formula & case & functional & mean NN distance [Å] & slab thickness between the outermost nuclei [Å] & smallest interatomic separation [Å] \\
\hline
bcc thallium metal & (111) facet, 9.2 Å film & PBE & 3.309 & 6.610 & 3.245 \\